Calculated properties

Calculations on the SrAg<sub>2</sub>GaS<sub>4</sub>(100) surface (I-42m) (16.8 Å film) with HSE yield a work function of 6.5 eV.

With LDA, we obtain for Ni2In-type Zr<sub>2</sub>Al a computed band gap of 0.0 eV. Measurements on Zr2Al (phase not stated) find a band gap of 0 eV (metallic, no gap).

Calculations on a neutral aluminum vacancy (site 3 of 3) in RuCo<sub>2</sub>Ni<sub>3</sub>Al<sub>6</sub> (I4mm) (24-atom cell) with rMS-RPBEl yield a density of states within about 0.4 eV of the Fermi level of 0.393 states/eV per atom, a spin polarisation near the Fermi level of 16.38 %, a net spin moment of the cell of 3.303 μB and a largest spin moment on one atom of 0.895 μB.

Calculations on Al2InB3P3Sb3 (P31m) with r²SCAN yield a volume of 20 Å³ per atom.

With GGA-PBEsol, we obtain for NbW<sub>6</sub>Mo<sub>5</sub> (Immm) a volume of 16 Å³ per atom.

Calculations on niobium-site silicon (next to 5 Au and 9 Nb) in Nb<sub>3</sub>Au<sub>2</sub> (I4/mmm) (16.7% Si) with HSE yield a density of states within about 0.4 eV of the Fermi level of 0.545 states/eV per atom.

With GGA-PBEsol, we obtain for the (001) surface of Mo4AlS8 (I-4m2) (4.8 Å film) a density of states within about 0.2 eV of the Fermi level of 0.380 states/eV per atom and a largest spin moment on one atom of 0.000 μB.

Calculations on LaZnAsN (R3m) with GGA-PBEsol yield a volume of 20 Å³ per atom.

With GGA-PBEsol, we obtain for the Na<sub>2</sub>Cu<sub>2</sub>ZrS<sub>4</sub>(010) surface (C2/m) (5.5 Å film) a computed smallest direct gap of 0.435 eV.

With r2SCAN+rVV10, we obtain for PbSnSTe (Cm) a mean electron effective mass of 0.24 electron masses.

With r²SCAN, we obtain for the Ba<sub>3</sub>MgGe<sub>2</sub>(010) surface (Ibam) (15.3 Å film) an electron affinity of 1.6 eV.

With r2SCAN+D3(BJ), we obtain for tantalum-site strontium (site 1 of 2) in 6R-tantalum(IV) selenide (1 in 8) a lattice constant a of 3.574 Å, a lattice constant c of 37.66 Å, a mean distance from the doped site to its 6 nearest neighbours of 2.802 Å and a change in volume per atom of 5.795 %.

Calculations on aluminum-site sodium (site 1 of 3) in MoAl<sub>5</sub> (P6<sub>3</sub>22) (1 in 40) with r²SCAN yield a lattice constant a of 4.890 Å, a lattice constant c of 8.861 Å, a mean distance from the doped site to its 12 nearest neighbours of 2.833 Å and a change in volume per atom of 1.060 %.

Calculations on the (0001) surface of Ba6Sr8Ca (R-3) (8.5 Å film) with PET-OMAD-S (machine-learned potential) yield a surface energy of 0.3 J/m².

Calculations on the Nb<sub>6</sub>NiCu(100) surface (I4/mmm) (11.6 Å film) with SevenNet-l3i5 (machine-learned potential) yield a surface energy of 1.7 J/m².

With r²SCAN, we obtain for a 2D slab of FeWO<sub>4</sub>Cl (P4/nmm) (1 layer) (remark: not the ground state; doubtful) a hole mass (harmonic mean over directions) of 4.311 m_e.

With GGA-PBEsol, we obtain for Pd substituting for Pt in Nb7Pt (R-3m) (1 in 4) a density of states within about 0.4 eV of the Fermi level of 0.830 states/eV per atom.

Calculations on h-tungstic oxide (P6<sub>3</sub>/mcm) with HSE yield a computed widest gap near the Fermi level of 2.377 eV and a computed gap between filled and empty levels of 2.377 eV. In experiments on WO3 (P21/c), the band gap is 2.7 eV (indirect).

With TM, we obtain for Hf<sub>3</sub>Ta<sub>2</sub>Ga<sub>3</sub> (P-31m) a density of states within about 0.4 eV of the Fermi level of 0.540 states/eV per atom.

Calculations on MnZn<sub>6</sub>Ga<sub>6</sub> (C2/m) with MVS yield a density of states within about 0.4 eV of the Fermi level of 0.346 states/eV per atom, a spin polarisation near the Fermi level of -21.06 % and a largest spin moment on one atom of 3.210 μB.

Calculations on scandium-site lanthanum (14-fold site) in Sc<sub>3</sub>CAs (Cmcm) (16.7% La) with r²SCAN yield a lattice constant a of 3.563 Å, a lattice constant b of 11.43 Å, a lattice constant c of 9.243 Å, a mean distance from the doped site to its 2 nearest neighbours of 2.595 Å and a change in volume per atom of 8.606 %.

With SG4, we obtain for Ag<sub>3</sub>Al (R-3m) a density of states within about 0.2 eV of the Fermi level of 0.301 states/eV per atom.

With PET-OMat-S (machine-learned potential), we obtain for Ti substituting for Ir (site 1 of 2) in TaIr (Pmma) (1 in 12) a substitution energy of 1.4 eV.

Calculations on Sr2ZnHgO4 (P2/m) with SG4 yield a volume of 20 Å³ per atom.

Calculations on MnAg2Au6Cu2 (C2/m) with GGA-PBEsol yield a net magnetic moment of 0.4 μB per atom.

With HSE, we obtain for the strontium iron rhenium oxide(100) surface (I4/m) (8.3 Å film) (remark: doubtful: this k-mesh is coarse for a metal) an electron affinity of 3.4 eV.

With PET-OMAD-S (machine-learned potential), we obtain for a neutral titanium-on-tin antisite (site 1 of 2) in TiSn<sub>2</sub>PtSe<sub>8</sub> (P1) (24-atom cell, from the pure elements) (remark: doubtful: it includes the strain energy of another functional's geometry) a formation energy of -1.3 eV.

Calculations on a (010)-oriented film of MnFe<sub>6</sub>Al<sub>5</sub> (about 12 Å thick ({110} on the underlying cubic axes), with Mg for the outermost Al) with GGA-PBEsol yield a mean distance to the nearest neighbour of 2.411 Å, a height between the outermost atoms of 12.19 Å and a distance from a replaced site to the nearest atom of the rest of the film of 2.660 Å.

Calculations on Ag<sub>8</sub>In<sub>2</sub>Ga (C2/m) with r²SCAN yield a mean distance from In to its 12 nearest neighbours of 2.972 Å and a mean distance from Ga to its 12 nearest neighbours of 2.900 Å.

With HSEsol, we obtain for Si substituting for As in Pt5NiAs (Pmmm) (1 in 4) a density of states within about 0.4 eV of the Fermi level of 0.362 states/eV per atom, a net spin moment of the cell of 0.000 μB and a largest spin moment on one atom of 1.590 μB.

Calculations on Sc substituting for Mn in MnB (Cmcm) (1 in 12) with r²SCAN yield a density of states within about 0.4 eV of the Fermi level of 0.379 states/eV per atom, a spin polarisation near the Fermi level of 4.35 %, a net spin moment of the cell of 22.55 μB and a largest spin moment on one atom of 2.267 μB.

With GGA-PBEsol, we obtain for Hf<sub>2</sub>Mo<sub>3</sub>Si<sub>4</sub> (P2<sub>1</sub>/c) (remark: without LO-TO splitting) a highest zone-center phonon frequency of 451 cm⁻¹.